formula  space group  system  method  remark  result
alumotantite (aluminum tantalate)  -  -  r2SCAN  -  electronic permittivity 4.50; ionic permittivity 28.5; refractive index 2.12; birefringence 0.115; reflectance below the gap 0.129; electronic polarisability 7.72 Å³ per formula unit
In₅CsS₈  C2/m  at 300 K  r2SCAN  -  lattice thermal conductivity within one 100 nm grain (a) 0.55 W/(m K); lattice thermal conductivity within one 100 nm grain (b) 1.0 W/(m K); lattice thermal conductivity within one 100 nm grain (c) 0.51 W/(m K)
α-zinc diphosphide  -  -  r2SCAN  signs depend on the cell's orientation  ions' part of the Pockels coefficient (r41) 0.02 pm/V
potassium copper phosphate (KCuPO₄)  Cmce  at 600 K  r2SCAN  -  cubic forces at classical thermal displacements percent of harmonic 22; four phonon percent of heat carrying phonons scattering 29; tunnelling percent of conductivity 35